Simulation summary

Sc8CN3 (space group R-3m) by r2SCAN+rVV10 → elongation of the equilibrium shape 1, flatness of the equilibrium shape 1.145, mean surface energy of the equilibrium shape 1.52 J/m², formation energy of a 5 nm particle -1.044 eV per atom
In4Sb3Se (space group I-42m) by r2SCAN+rVV10 (remark: with most of the surface rearranged) → elongation of the equilibrium shape 1.12, flatness of the equilibrium shape 1, share of the equilibrium shape on its main form of face 38 %, mean surface energy of the equilibrium shape 0.39 J/m², formation energy of a 5 nm particle -0.106 eV per atom, sphericity of the equilibrium shape 0.96
Pd5Al3 (space group Pbam, #55) by r²SCAN → elongation of the equilibrium shape 1.04, flatness of the equilibrium shape 1.021, share of the equilibrium shape on its main form of face 28 %, mean surface energy of the equilibrium shape 1.61 J/m², formation energy of a 5 nm particle -0.671 eV per atom, sphericity of the equilibrium shape 0.95
FeCo5 (space group Cmmm, #65) by r²SCAN → elongation of the equilibrium shape 1.08, flatness of the equilibrium shape 1.002, share of the equilibrium shape on its main form of face 36 %, mean surface energy of the equilibrium shape 2.61 J/m², formation energy of a 5 nm particle 0.210 eV per atom, sphericity of the equilibrium shape 0.96
Sc11Rh4Al9 (space group Cmmm, #65) by r²SCAN → elongation of the equilibrium shape 1, flatness of the equilibrium shape 1.069, share of the equilibrium shape on its main form of face 19 %, mean surface energy of the equilibrium shape 1.52 J/m², formation energy of a 5 nm particle -0.486 eV per atom, sphericity of the equilibrium shape 0.96
Hf2Co2Zn (space group Immm, #71) by r²SCAN → elongation of the equilibrium shape 1.03, flatness of the equilibrium shape 1.05, share of the equilibrium shape on its main form of face 38 %, mean surface energy of the equilibrium shape 2.128 J/m², formation energy of a 5 nm particle -0.034 eV per atom, sphericity of the equilibrium shape 0.96
InSbO4 (space group Cmmm, #65) by r²SCAN → elongation of the equilibrium shape 1.25, flatness of the equilibrium shape 2.03, share of the equilibrium shape on its main form of face 48 %, mean surface energy of the equilibrium shape 1.127 J/m², formation energy of a 5 nm particle -1.573 eV per atom, sphericity of the equilibrium shape 0.82
SrZrO3 (space group Cmcm) by r2SCAN+rVV10 → elongation of the equilibrium shape 1.03, flatness of the equilibrium shape 1.047, share of the equilibrium shape on its main form of face 21 %, mean surface energy of the equilibrium shape 1.51 J/m², formation energy of a 5 nm particle -3.479 eV per atom, sphericity of the equilibrium shape 0.93
GdNiO3 (space group Pnma) by r²SCAN → elongation of the equilibrium shape 1.05, flatness of the equilibrium shape 1.003, share of the equilibrium shape on its main form of face 62 %, mean surface energy of the equilibrium shape 1.44 J/m², formation energy of a 5 nm particle -2.337 eV per atom, sphericity of the equilibrium shape 0.93
LaPO4 (space group P2_1/c, #14) by r²SCAN → elongation of the equilibrium shape 1.611, flatness of the equilibrium shape 1.05, share of the equilibrium shape on its main form of face 45 %, mean surface energy of the equilibrium shape 0.72 J/m², formation energy of a 5 nm particle -3.217 eV per atom, sphericity of the equilibrium shape 0.86
Nb2Se (space group P4/nmm) by r2SCAN+rVV10 → elongation of the equilibrium shape 1, flatness of the equilibrium shape 5.37, share of the equilibrium shape on its main form of face 70 %, mean surface energy of the equilibrium shape 0.636 J/m², formation energy of a 5 nm particle -0.481 eV per atom, sphericity of the equilibrium shape 0.61
Y2AsO (space group Pmmn, #59) by r2SCAN+rVV10 → elongation of the equilibrium shape 1.03, flatness of the equilibrium shape 1.23, share of the equilibrium shape on its main form of face 38 %, mean surface energy of the equilibrium shape 1.26 J/m², formation energy of a 5 nm particle -2.298 eV per atom, sphericity of the equilibrium shape 0.94
Al8Sn (space group I4/mmm) by r²SCAN → elongation of the equilibrium shape 1.07, flatness of the equilibrium shape 1, share of the equilibrium shape on its main form of face 37 %, mean surface energy of the equilibrium shape 0.77 J/m², formation energy of a 5 nm particle 0.213 eV per atom, sphericity of the equilibrium shape 0.96
Sc4Sn2N (space group I4/mmm, #139) by r²SCAN → elongation of the equilibrium shape 1, flatness of the equilibrium shape 1.695, share of the equilibrium shape on its main form of face 42 %, mean surface energy of the equilibrium shape 1.03 J/m², formation energy of a 5 nm particle -0.969 eV per atom, sphericity of the equilibrium shape 0.86
Ni2ZnB (space group C2/m) by r²SCAN → elongation of the equilibrium shape 1.07, flatness of the equilibrium shape 1.05, share of the equilibrium shape on its main form of face 22 %, mean surface energy of the equilibrium shape 1.92 J/m², formation energy of a 5 nm particle -0.136 eV per atom, sphericity of the equilibrium shape 0.95
Zr4ON (space group I4_1md, #109) by r²SCAN → elongation of the equilibrium shape 1, flatness of the equilibrium shape 1.177, share of the equilibrium shape on its main form of face 64 %, mean surface energy of the equilibrium shape 1.79 J/m², formation energy of a 5 nm particle -1.431 eV per atom, sphericity of the equilibrium shape 0.93